Computed values

Formula  Space group  Functional  E_f [eV atom⁻¹]
Cs2MgPb  Cmcm  DFT-LDA  -0.27